Os2Cs4OCl10 (Pbca, orthorhombic) by HSE06 → calculated Eg (direct) 1.84 eV, calculated band gap in the presence of spin-orbit coupling 1.25 eV, calculated lowest direct energy gap with spin–orbit effects 1.25 eV
PdAuZn (I4mm) by r²SCAN (remark: metallic, and in good metals electrons carry most of the heat) → electronic thermal conductivity LσT at 300 K (Wiedemann–Franz) 120 W/mK, B/G 5.48, vl 3.77 km/s, transverse acoustic velocity 1.44 km/s, average sound speed v_avg 1.64 km/s, Debye temperature (ΘD) 197 K, κ_min 0.60 W/mK
AlSc2Na3O6 (C2/m, monoclinic) by r²SCAN → mean atomic volume 10.9 Å^3/atom
Zr4Ru3Rh (Pmmm) by r²SCAN (remark: metallic, and in good metals electrons carry most of the heat) → B/G 2.73, vl 5.51 km/s, transverse acoustic velocity 2.73 km/s, average sound speed v_avg 3.06 km/s, Debye temperature (ΘD) 352 K, κ_min 0.91 W/mK
Gd3SiI3 (I4132) by r2SCAN+rVV10 → elastic stiffness C11 88.8 GPa, elastic stiffness C12 10.8 GPa, elastic stiffness C44 18.1 GPa
BiNa2SbO4 (C2, monoclinic) by r²SCAN → nearest-neighbour Sb–O distance 1.96 angstrom, nearest-neighbour Bi–O distance 2.11 angstrom, nearest-neighbour Na–O distance 2.31 angstrom
SrTiGeO5 (C2/c) by r²SCAN → occupation n_2p per O atom 5.0, centre of gravity of the occupied O 2p states with respect to the top of the valence band -2.03 eV
C11H14ClNOS (P21, monoclinic) by r2SCAN+rVV10 shifted to the HSE06 gap → index of refraction at 589 nm for light polarized 37° from the c-axis 1.64, refractive index along the b axis at 589 nm 1.75, 589 nm refractive index along an indicatrix axis inclined at 49° to a 2.16
TlSnBr3 (R3c) by r2SCAN+rVV10 → calculated VBM–CBM gap 2.96 eV
Ir3MnSr2Ge4 (P-4m2, tetragonal) by r²SCAN → average Bader volume per Sr atom 17.2 Å³, average Bader volume per Mn atom 13.9 Å³, average Bader volume per Ir atom 24.5 Å³, average Bader volume per Ge atom 17.3 Å³
VTi3C4 (I4/mmm, tetragonal) by r²SCAN → ħω_p (intraband, unscreened) 4.42 eV, lowest bulk plasmon energy 12.34 eV, solar absorptance αs (opaque) 50 %, visible transmittance T_vis at a film thickness of 10 nm 20 %, hyperbolic window width 0.00 eV, mean ε2 over 800–2500 nm (interband only, no Drude term) 14
ScZr2Zn (I4/mmm) by r²SCAN → ratio of absorption cross-section to particle volume for a small sphere suspended in water at wavelengths of 400 to 700 nm 17 μm²/μm³, ratio of absorption cross-section to particle volume for a small sphere suspended in water at wavelengths of 700 to 1350 nm 4.8 μm²/μm³